DFT results

Calculations on HfCl4 adsorbed on a full inhibitor layer of (dimethylamino)trimethylsilane (bound by SiMe3(NMe2) → SiC5H14N* + ½ H2; 1.9 per nm²), less one molecule per cell, on bare cubic TaN(100), distorted (1.54 nm² cell) with r²SCAN+rVV10 (remark: its electronic state is in doubt; the ideal slab's distortion is peculiar to this cell) yield a shortest distance from the molecule's Cl to the surface's Ta of 2.64 Å, a shortest distance from the molecule's Hf to the surface's N of 1.99 Å, a height of the precursor's Hf above the undisturbed layer's top heavy atom of -2.2 Å and a net Bader charge of the adsorbed molecule of -0.42 e.
Calculations on the reaction [C4H9S]* + Ru(EtCp)2 → EtCp* + [C4H9S]Ru(EtCp) (Ru(EtCp)2 = bis(ethylcyclopentadienyl)ruthenium) at a full inhibitor layer of butanethiol (bound by BuSH → C4H9S* + H*; 2.5 per nm²), less one molecule per cell, on clean (100)-oriented TiC surface (1.21 nm² surface unit cell, gas-phase pressure of 10 Pa) with transition-state theory on r²SCAN+rVV10 (remark: not checked against measurements; no saddle was found; the products lie above the transition state; with estimated vibrations) yield a log10 of the net rate per site in s⁻¹, ignoring competing reactions (150 °C) of -21.4, a log10 of the net rate per site in s⁻¹, ignoring competing reactions (250 °C) of -16.4 and a log10 of the net rate per site in s⁻¹, ignoring competing reactions (350 °C) of -13.1.
Calculations on tetrakis(dimethylamido)hafnium adsorbed on a full inhibitor layer of phenol (bound by phenol → C6H5O* + ½ H2; 2.7 per nm²) on clean W(110) surface (in-plane cell area 1.48 nm²) with optB88-vdW//r²SCAN+rVV10 (remark: not checked against measurements) yield a molecular adsorption energy (negative if bound) of -1.19 eV.
Calculations on the reaction MoOF4 → MoOF3* + F* at a full inhibitor layer of acetic acid (bound by AcOH → C2H3O* + O* + ½ H2; 3.9 per nm²) on clean Mo(110) surface (in-plane cell area 1.54 nm²) with r²SCAN+rVV10 (remark: not checked against measurements) yield a reaction energy (from the separated reactants to the adsorbed products) of -1.86 eV.